low-density amorphous structure of InGaZnO4 at 5.24 grams per cubic centimetre, O atom (of those within 4 Å) whose 1s level changes most at an O vacancy (charge 0) by HSE06 on r2SCAN geometries (remark: such values missed their lab check; a learned potential made the glass; some sites aren't minima in HSE06; some sites include a lasting rearrangement of the glass) => site-averaged magnitude of C_Q for ¹⁷O (33 sites) 4.27 MHz, minimum magnitude of the ¹⁷O quadrupolar coupling constant C_Q over 33 sites 1.13 MHz, highest absolute value of C_Q(¹⁷O) across 33 sites 6.33 MHz, spread (1 s.d.) in the absolute value of the nuclear quadrupole coupling constant C_Q of ¹⁷O among 33 sites 1.56 MHz